Simulation summary

compound	symmetry	functional	remark	average Fermi velocity [10⁵ m/s]
Ca2LaSc	P4mm	DFT-PBEsol	doubtful	1.554
YHfInAl	P4mm, tetragonal	WC	doubtful	3.151